DFT results

HgSn3SbAs (space group P21/m), (010) surface, 8.2 Å film
functional: r²SCAN+D3(BJ)-ATM
surface energy σ: 0.47 J/m2

orthorhombic Ca₃Mg₂In₂ (space group Immm), (001)-oriented surface, 10.5 Å thick film
functional: mBEEF
remark: doubtful: it includes the strain energy of another functional's geometry
surface energy σ: 0.58 J/m2

Pd3CuGa2 (space group P4/mmm), (110) surface, 4.4 Å film
functional: DFT (LDA)
remark: doubtful: it includes the strain energy of another functional's geometry
surface energy σ: 1.45 J/m2

orthorhombic Au₃In₂Bi (space group Cmcm), (010)-oriented surface, 11.5 Å thick film
functional: GAM
remark: doubtful: it includes the strain energy of another functional's geometry
surface energy σ: 0.34 J/m2

tetragonal TaNb₂Si₂ (space group P4/mbm), (101)-oriented surface, 12.3 Å thick film
functional: r²SCAN+SOC
remark: doubtful: it includes the strain energy of another functional's geometry
surface energy σ: 2.60 J/m2

rhombohedral PtNi₂Cu₃ (space group R-3m), (0001)-oriented surface, 18.8 Å thick film
functional: DFT-r2SCAN
surface energy σ: 1.51 J/m2

CdZn2Se2Te (space group P3m1), (11-20) surface, 6.3 Å film
functional: PET-OMAD-S+D3(BJ) (machine-learned potential)
surface energy σ: 0.59 J/m2

orthorhombic Cs₂Sb (space group Pnma), (010)-oriented surface, 9.5 Å thick film
functional: r²SCAN+D3(BJ)-ATM
surface energy σ: 0.32 J/m2